[r2SCAN meta-GGA] muriate of potash (KCl) in P6_3/mmc, hexagonal: min. optical phonon freq. at Γ (imag. as negative) = 67.38 cm-1
[vdW-DF3-opt1] B2Al4AsSb5 in P3m1, trigonal: min. optical phonon freq. at Γ (imag. as negative) = 32.65 cm-1
[HSE06 hybrid DFT] Ta2WN3 in P-62c, on the lattice of Ta2NbN3: min. optical phonon freq. at Γ (imag. as negative) = 109.8 cm-1
[DFT (PBEsol)] LaHS2 in P21/m, -1% uniaxial strain along [100]: min. optical phonon freq. at Γ (imag. as negative) = -159.6 cm-1
[DFT (PBEsol)] Zr-V-W compound ZrV4W in F-43m, cubic, under 6 GPa: min. optical phonon freq. at Γ (imag. as negative) = 157.5 cm-1
[DFT (PBEsol)] In4AlP4Bi in Imm2, orthorhombic: min. optical phonon freq. at Γ (imag. as negative) = 18.79 cm-1
[DFT (PBEsol)] A15 Mo3Sn in Pm-3n, cubic, (001) plane strained biaxially by -1%: min. optical phonon freq. at Γ (imag. as negative) = 105.2 cm-1
[MACE-MPA-0 (machine-learned potential)] Sr6Bi3IBr2 in C2/m, +4.5% biaxial strain in the (001) plane, other dimensions held: min. optical phonon freq. at Γ (imag. as negative) = -26.70 cm-1
[MACE-MPA-0 (machine-learned potential)] Pt-Au-Al compound Pt2AuAl in P4/mmm, tetragonal, constrained to the Pt2CuAl lattice: min. optical phonon freq. at Γ (imag. as negative) = 83.74 cm-1
[HSE06 hybrid DFT] MgCd5Te6 (magnesium cadmium telluride) in C222, orthorhombic: min. optical phonon freq. at Γ (imag. as negative) = 37.75 cm-1
[DFT-LDA] Rb-K-Na-Bi compound RbKNaBi in F-43m, cubic: min. optical phonon freq. at Γ (imag. as negative) = 61.32 cm-1
[PET-MAD-S 1.6 (machine-learned potential)] BaPH in R3m, rhombohedral: min. optical phonon freq. at Γ (imag. as negative) = 140.2 cm-1
[HSE06 hybrid DFT] CaRhSiN in P4/nmm, tetragonal: min. optical phonon freq. at Γ (imag. as negative) = 99.75 cm-1
[rVV10] Hf2SnSe6 (hafnium tin selenide) in R-3, rhombohedral: min. optical phonon freq. at Γ (imag. as negative) = 38.40 cm-1
[PET-MAD-S 1.6 (machine-learned potential)] Zr-Ag-In compound Zr6AgIn in Pm-3, cubic: min. optical phonon freq. at Γ (imag. as negative) = 91.12 cm-1
[PET-MAD-S 1.6 (machine-learned potential)] Sn2Ge5C in R3m: min. optical phonon freq. at Γ (imag. as negative) = 30.59 cm-1
[DFT (PBEsol)] ramsdellite titanium(IV) oxide, under 5 GPa: min. optical phonon freq. at Γ (imag. as negative) = 82.99 cm-1
[r2SCAN meta-GGA] InSnSb (indium tin antimonide) in P3m1, trigonal, +1.5% strain along the [0001] axis, no transverse cell relaxation: min. optical phonon freq. at Γ (imag. as negative) = 70.65 cm-1
[vdW-DF-C09] SrPb2Bi in P4/mmm, -1.6% biaxial strain in the (110) plane (remark: doubtful: the differences between the cells may be largely numerical noise or rounding): min. optical phonon freq. at Γ (imag. as negative) = 52.62 cm-1
[DFT (PBEsol)] SrAg2Te2 in I4/mmm: min. optical phonon freq. at Γ (imag. as negative) = 59.56 cm-1
[DFT (PBEsol)] Nb3Cr in P4/mmm: min. optical phonon freq. at Γ (imag. as negative) = 117.3 cm-1
[DFT (PBEsol)] ordered Sn0.5Ge0.5Se2 in P-42c, tetragonal: min. optical phonon freq. at Γ (imag. as negative) = 41.15 cm-1, isotropic average of the lattice thermal conductivity tensor at room temperature = 0.718 W/mK, lattice thermal conductivity κ⊥ (normal to c) at room temperature = 0.675 W/mK, c-axis phonon thermal conductivity κph at room temperature = 0.803 W/mK, direction-averaged lattice contribution to the thermal conductivity at room temperature with every element isotopically pure = 0.727 W/mK
[DFT-LDA] BaHgAsH in P4/nmm, tetragonal: min. optical phonon freq. at Γ (imag. as negative) = 41.84 cm-1
[DFT (PBEsol)] W-Ni-Al compound WNi4Al3 in I4/mmm, tetragonal: min. optical phonon freq. at Γ (imag. as negative) = 67.76 cm-1
[DFT (PBEsol)] Mg-Ta-Co compound MgTaCo2 in P4/mmm, tetragonal: min. optical phonon freq. at Γ (imag. as negative) = 146.3 cm-1
[r2SCAN meta-GGA] AgSnSb in F-43m: min. optical phonon freq. at Γ (imag. as negative) = 42.54 cm-1
[DFT (PBEsol)] Na2NiO2 (sodium nickel oxide) in R-3m, rhombohedral: min. optical phonon freq. at Γ (imag. as negative) = 117.7 cm-1
[PET-OMat-S (machine-learned potential)] WSi5C6 in C222: min. optical phonon freq. at Γ (imag. as negative) = 159.7 cm-1
[DFT (PBEsol)] ordered HgSe0.5Te0.5 in P3m1, trigonal, +2.25% axial strain in the [1-100] direction: min. optical phonon freq. at Γ (imag. as negative) = 17.00 cm-1
[SevenNet-l3i5 (machine-learned potential)] Co2FeAl in Fm-3m, -3.6% uniaxial strain along [001]: min. optical phonon freq. at Γ (imag. as negative) = 190.1 cm-1
[DFT (PBEsol)] CdBe4S2Se3 in Imm2, orthorhombic: min. optical phonon freq. at Γ (imag. as negative) = 48.72 cm-1, mean electronic dielectric constant ε∞ = 6.257, directionally averaged long-wavelength refractive index = 2.501
[r2SCAN meta-GGA] CaAuF5 (calcium gold fluoride) in P-1, triclinic, +1% biaxial strain in (001), no Poisson relaxation: min. optical phonon freq. at Γ (imag. as negative) = 73.81 cm-1, mean electronic dielectric constant ε∞ = 2.245, directionally averaged long-wavelength refractive index = 1.498